| Compound | Space group | Functional | Bulk modulus K [GPa] |
|---|---|---|---|
| monoclinic ScIn2AlO6 | Cm | MACE-MPA-0 (machine-learned potential) | 120 |